Computed values

formula & symmetry & functional & result \\
\hline
SrZnPH & P4/nmm & DFT-r2SCAN & energy of formation -0.79 eV per atom \\
CsPb2CeCl8 & P2/m & r²SCAN+U & mean electron mass 18.00 electron masses \\
PdIr$_3$Ca$_2$As$_4$ & No. 115 & DFT-r2SCAN & colour CIELAB (L*) 72; colour CIELAB (a*) 7; colour CIELAB (b*) 7; colour CIELAB (C*) 10 \\
Sr$_2$P$_7$Cl & No. 15 & r²SCAN+rVV10 & distance to the next valence band 0.00 eV \\
NiHf$_2$B$_2$ & No. 65 & DFT-r2SCAN & energy of formation -0.75 eV per atom \\
RbNaY2F8 & Pmmm & r²SCAN shifted to the HSE06 gap & refractive index at 589 nm (along a) 1.48; refractive index at 589 nm (along b) 1.47; refractive index at 589 nm (along c) 1.48 \\
Sc4Pt3Al16 & P4/mmm & DFT-r2SCAN & interband ε2 (0.5 eV) 32; interband ε2 (0.75 eV) 32; interband ε2 (1 eV) 32; interband ε2 (1.25 eV) 32; interband ε2 (1.5 eV) 32; interband ε2 (2 eV) 25 \\
christelite (Cu$_2$Zn$_3$(SO$_4$)$_2$(OH)$_6$·4H$_2$O) & - & DFT-r2SCAN & net moment 0.00 μB per atom \\
YTe$_2$S & No. 63 & r²SCAN+rVV10 & mean Bader charge (Y) 1.97 e; mean Bader charge (Te) -0.28 e; mean Bader charge (S) -1.41 e \\
AlPdNiHf & No. 164 & DFT-r2SCAN & energy of formation -0.74 eV per atom \\
Ni$_3$CuSe$_8$ & No. 12 & DFT-r2SCAN & interband ε2 (0.5 eV) 62; interband ε2 (0.75 eV) 42; interband ε2 (1 eV) 40; interband ε2 (1.25 eV) 34; interband ε2 (1.5 eV) 32; interband ε2 (2 eV) 21 \\
Al$_3$Zn$_3$Mg & No. 176 & DFT-r2SCAN & states at the Fermi level 0.37 per eV per atom \\
Bi$_8$Zn$_3$La$_4$ & No. 121 & r²SCAN+rVV10 & states at Fermi level with spin-orbit coupling 0.29 per eV per atom \\
Ba2CeThN4 & P2/m & DFT-r2SCAN & field gradient Vzz (Th) 43.7 ×10²¹ V/m²; field gradient's asymmetry (Th) 0.07; quadrupole coupling size (Th) 3283 MHz; highest NQR line (Th) 984 MHz \\
Ni$_2$BaN$_4$ & No. 65 & DFT-r2SCAN & permittivity at 633 nm (ε1) 4.7; permittivity at 633 nm (ε2) 9.0 \\
Ga$_5$PdSr$_2$ & No. 63 & DFT-r2SCAN & states at the Fermi level 0.25 per eV per atom \\
La$_4$SbAs$_2$P & No. 10 & r²SCAN+rVV10 & colour CIELAB (L*) 63; colour CIELAB (a*) 5; colour CIELAB (b*) -5; colour CIELAB (C*) 7 \\
PtPd$_2$Ni$_6$ & No. 136 & DFT-r2SCAN & states at the Fermi level 0.86 per eV per atom \\
HfZnTeO$_6$ & No. 163 & DFT-r2SCAN & mean Bader charge (Zn) 1.46 e; mean Bader charge (Hf) 2.72 e; mean Bader charge (Te) 3.41 e; mean Bader charge (O) -1.27 e \\
Ni$_3$PoO$_6$ & No. 146 & r²SCAN+U shifted to the HSE06 gap & computed onset above band gap 0.33 eV; onset of direct absorption at 10 per μm 2.32 eV; direct absorption at 589 nm 4.9 per μm; efficiency of an ideal solar cell 0.5 μm thick by direct absorption 23.2 % \\
Rh$_2$MoMg & No. 123 & DFT-r2SCAN & energy of formation -0.33 eV per atom \\
Bi$_4$Cd$_3$Ba$_2$ & No. 64 & r²SCAN+rVV10 & electrons per atom (filled shells, Ba 5p) 6.0; band centre from the Fermi level (filled shells, Ba 5p) -13.78 eV; electrons per atom (filled shells, Cd 4d) 10; band centre from the Fermi level (filled shells, Cd 4d) -8.96 eV; electrons per atom (filled shells, Bi 6s) 1.9; band centre from the Fermi level (filled shells, Bi 6s) -10.59 eV \\
InAuPtRh & No. 216 & DFT-r2SCAN & interband ε2 (0.5 eV) 17; interband ε2 (0.75 eV) 41; interband ε2 (1 eV) 33; interband ε2 (1.25 eV) 24; interband ε2 (1.5 eV) 27; interband ε2 (2 eV) 18 \\
CaLaPtCu & Amm2 & DFT-r2SCAN & energy of formation -0.69 eV per atom \\